First-principles data

* CuMg2AlTe4 (I-42m): Boltzmann equation in r²SCAN fractional contribution of intermode tunnelling to κph at T = 300 K from the phonon Boltzmann equation in r2SCAN 1.05 %, ratio of maximum to minimum directional lattice thermal conductivity at 300 K from the Boltzmann transport equation with the r2SCAN functional 1.09, κ_lat along the lowest-conductivity axis (T = 300 K, r²SCAN) 6.65 W m-1 K-1, mean phonon Γ/ω at 300 K (r2SCAN BTE) 1.31 %, orientation-averaged phonon thermal conductivity at 300 K from r²SCAN Boltzmann transport calculations 7.05 W m-1 K-1
* chalcopyrite BeSnP2: Boltzmann equation in r²SCAN+rVV10 fractional contribution of intermode tunnelling to κph at T = 300 K from the phonon Boltzmann equation in r2SCAN 0.37 %, ratio of maximum to minimum directional lattice thermal conductivity at 300 K from the Boltzmann transport equation with the r2SCAN functional 1.12, lowest principal lattice thermal conductivity at 300 K from the phonon Boltzmann equation with r2SCAN force constants 32.65 W m-1 K-1, mean phonon Γ/ω at 300 K (r2SCAN BTE) 0.29 %, orientation-averaged phonon thermal conductivity at 300 K from r²SCAN Boltzmann transport calculations 35.17 W m-1 K-1, average κ_lat (r2SCAN+vdW, 300 K, grain size 20 nm) 4.04 W m-1 K-1
* stannite Cu2HgGeTe4: Boltzmann equation in r²SCAN fractional contribution of intermode tunnelling to κph at T = 300 K from the phonon Boltzmann equation in r2SCAN 2.67 %, mean phonon Γ/ω at 300 K (r2SCAN BTE) 2.31 %
* BaLa2O4 (Pnma): Boltzmann equation in r²SCAN fractional contribution of intermode tunnelling to κph at T = 300 K from the phonon Boltzmann equation in r2SCAN 24.39 %, ratio of maximum to minimum directional lattice thermal conductivity at 300 K from the Boltzmann transport equation with the r2SCAN functional 2.03, lowest principal lattice thermal conductivity at 300 K from the phonon Boltzmann equation with r2SCAN force constants 1.34 W m-1 K-1, mean phonon Γ/ω at 300 K (r2SCAN BTE) 5.25 %, isotropic average of the lattice thermal conductivity at 300 K at the r2SCAN level 1.86 W m-1 K-1